First-principles data

compound	symmetry	method	hole effective mass in the ab plane [m0]	hole mass parallel to the c-axis [m0]
ScTiSbO6	P-31c	r2SCAN	8.3	1.6
trigonal TbYCu$_2$O$_4$	#164	r2SCAN	2.7	8.7
tetragonal NdMnSbO	#129	r2SCAN	0.36	14
trigonal SbPoBr	#156	r²SCAN+rVV10	0.31	0.17